| crystal | space group | case | functional | result | lab value |
|---|---|---|---|---|---|
| rock-salt ScS | - | -1.5% uniaxial strain along [001] | r2SCAN | density 3.665 g/cm³; mean distance to the nearest neighbour 2.565 Å; shortest distance from Sc to its first shell of neighbours 2.565 Å; longest distance from Sc to its first shell of neighbours 2.608 Å; mean transverse strain 0.146 % | unstrained ScS (NaCl type, Fm-3m): density 3.66 g/cm³ (298 K) |
| NbMoSi | Ima2 | - | r2SCAN | density 7.827 g/cm³; mean distance to the nearest neighbour 2.568 Å; lattice constant a 5.046 Å; lattice constant b 6.045 Å; lattice constant c 6.036 Å; mean distance from the Nb site to its 15 nearest neighbours 2.975 Å | - |